Simulation summary

Task: estimate the rev-vdW-DF2//r2SCAN+rVV10 result for the etch step (*Ge)2(*GeH)Ge• + CF4(g) → (*Ge)2(*GeH)GeF + CF3(g) (the dangling bond taking F from CF4) on hydrogen-passivated Ge(100)-2×1 surface with one hydrogen atom on each dimer atom (1.28 nm² cell) (remark: not checked against measurements).
Answer: energy of adsorption before reaction (negative = favourable) -0.16 eV, energy of reaction for infinitely separated reactants and products 0.73 eV, ΔE (separated reactants → adsorbed products) 0.60 eV and desorption energy of the gas-phase product 0.13 eV

Q: What does HSE06-D3(BJ)//r2SCAN+rVV10 give for the etch step (*O)SiF3 + NF3(g) → *ONF2 + SiF4(g) (NF3 breaking the last Si-O back bond; once the site has reacted with 1 HF) on a-SiO2 with a surface fluorine concentration of 4.1 at./nm² (at the Si that starts bonded to F at 1.56, F at 1.57, F at 1.57 and O at 1.61 Å, whose 1.61 Å bond breaks, 1.45 nm² cell) (remark: not checked against measurements; one patch of a glass that a learned potential made; one site of one small amorphous model; the surface is metastable, as it has a lower form)?
A: The energy of adsorption before reaction (negative = favourable) is -0.12 eV, the energy of reaction for infinitely separated reactants and products is -0.09 eV, the E(separated products) − E(separated reactants) at the best site found is -0.29 eV and the ΔE (separated reactants → adsorbed products) is -0.38 eV.

Q: What does RPBE//r2SCAN+rVV10 give for the etch step (*Si)(*SiH)2Si• + COF2(g) → (*Si)(*SiH)2SiF + COF(g) (the dangling bond taking F from COF2) on Si(110), with one H on each top Si atom (1.25 nm² cell) (remark: not checked against measurements)?
A: The energy of adsorption before reaction (negative = favourable) is 0.08 eV, the energy of reaction for infinitely separated reactants and products is -0.45 eV, the ΔE (separated reactants → adsorbed products) is -0.37 eV and the desorption energy of the gas-phase product is -0.08 eV.

Q: What does rev-vdW-DF2//r2SCAN+rVV10 give for the etch step (*N)2SiF2 + HCl(g) → (*N)SiClF2 + *NH (HCl breaking the Si-N back bond; once the site has reacted with 1 HF) on amorphous Si3N4 with NH2 and NH surface densities of 4.3 and 4.3 nm⁻² (at the Si that starts bonded to F at 1.59, F at 1.60, N at 1.71 and N at 1.73 Å, whose 1.71 Å bond breaks, 1.16 nm² cell) (remark: not checked against measurements; a proton is already shared or passed in the adsorbed state; one patch of a glass that a learned potential made; one site of one small amorphous model; the surface is metastable, as it has a lower form)?
A: The energy of adsorption before reaction (negative = favourable) is -0.95 eV.